Calculated properties

[RPBE on r2SCAN geometries] tantalum metal [Im-3m], yttrium on a tantalum site at a coherent twin boundary (CTB) on (112), after a lateral shift from the ideal structure (remark: not checked against measurements; the reference site may not be converged): segregation energy (on the site nearest the fault plane, negative if bound) = -0.215 eV
[LAK + defect scattering theory] cobalt disilicide [Fm-3m], Pt_{Si} (remark: not checked against measurements): residual resistivity in the dilute limit = 28.9 μΩ cm per at.%
[ωB97M-V//ωB97X-D3(BJ)] the gas-phase dissociation SiCl2(PMe3)⁻ → SiCl2⁻ + PMe3 (remark: not checked against measurements): dissociation energy at 0 K = 0.08 eV
[PBEsol + non-self-consistent spin-orbit coupling on rescaled r2SCAN geometries] W [Im-3m], free-standing 0.67 nm thick (110) film, 3 atomic layers, 300 K, current along [1-1-1] (remark: not checked against measurements): ballistic conductance per width = 11.8 G₀/nm, ballistic conductance per cross-sectional area = 1.37 ×10¹⁵ S/m², ratio to the bulk's ballistic conductance per area = 1.57, ratio to the bulk's conductivity (at the same constant relaxation time) = 1.10
[ωB97M-V//ωB97X-D3(BJ)] gas-phase oxidative addition of HCl to Ni(PF3)3 to form NiHCl(PF3)3 (remark: this method missed its lab check on transition metals' reaction enthalpies; the path may end in a higher isomer of the product): reaction enthalpy at 298 K = -34.3 kJ/mol, Gibbs energy of reaction at 100 °C and 1 bar = 23.1 kJ/mol, Gibbs energy of reaction at 200 °C and 1 bar = 38.9 kJ/mol, Gibbs energy of reaction at 300 °C and 1 bar = 54.7 kJ/mol, Gibbs energy of reaction at 400 °C and 1 bar = 70.4 kJ/mol
[B2GP-PLYP-D3(BJ)//ωB97X-D3(BJ)] gas-phase dissociation SnMe(NH2)3 → SnMe(NH2)2 + NH2 (remark: not checked against measurements): bond dissociation energy at 0 K = 3.13 eV
[RPBE//rev-vdW-DF2] H loss from CH2NH2* to give CHNH2* and H* on the Si-terminated (10-11) facet of hexagonal-phase MoSi2 (remark: the surface itself rearranges): activation barrier from the adsorbed reactant = 0.85 eV
[r2SCAN-D4//ωB97X-D3(BJ)] the gas-phase ion-pair formation e⁻ + ZnMe(GeH3) → Zn(GeH3)⁺ + CH3⁻ + e⁻ (remark: not checked against measurements): thermochemical threshold energy at 0 K = 9.96 eV